Computed values

Compound	Symmetry	System	Theory	Remark	Result	experiment
KRhF$_6$(11$\bar{2}$0) surface	R$\bar{3}$	7.5 Å thick	PBEsol	-	net spin moment 0.25 μB per atom	-
TbB$_{12}$	Fm$\bar{3}$m	-	PBEsol	-	electronic density of states near the Fermi level (within about 0.4 eV) 0.384 states/eV per atom; largest atomic spin magnetic moment 5.897 μB	-
ZrSnO$_4$(1 0 0) surface	I$\bar{4}$m2	9.9 Å thick	TASK	-	ionization energy 6.62 eV	-
AgAlSe$_2$	P4$_2$/m	-	LDA	-	calculated smallest direct gap 2.683 eV	AgAlSe2 (chalcopyrite, I-42d): band gap = 2.55 eV
TiMoSiC$_3$	P3m1	neutral Mo on the Ti site (site 1 of 2), vs. pure elements, 48 atoms/cell	PET-OMat-S (machine-learned potential)	-	formation energy 1.38 eV	-
Ni$_8$Cu	I4/mmm	-	SevenNet-l3i5 (machine-learned potential)	-	formation energy per atom 0.00 eV per atom	-
CrAuSe$_4$	P2/m	Mo substitutional on Cr, 1 of 4 replaced	r2SCAN+rVV10	-	total spin magnetic moment of the cell 0.000 μB; largest atomic spin magnetic moment 3.044 μB	-
HfSeTe(1 1 0) surface	F$\bar{4}$3m	11.0 Å thick	MS-PBEl	-	ionization energy 5.12 eV	-
W$_4$C$_3$	R$\bar{3}$m	neutral W interstitial, simulation box of 28 atoms	MS-B86bl	-	electronic density of states near the Fermi level (within about 0.4 eV) 0.434 states/eV per atom	-
In$_2$Al$_4$PSb$_5$	P1	neutral Sb-site vacancy (site 1 of 5), simulation box of 24 atoms	r2SCAN	-	average outward movement of the atoms coordinating the defect site -0.117 Å; largest host-atom relaxation distance 0.874 Å	-
SnGe$_7$Se$_8$	Pm	neutral Ge-site vacancy (site 1 of 7), vs. pure elements, 32 atoms/cell	rev-vdW-DF2	doubtful: it includes the strain energy of another functional's geometry	formation energy 1.59 eV	-
LaPSe	Pnma	(110) surface, 10.3 Å film	r2SCAN	-	E$_{surf}$ 0.70 J/m²	-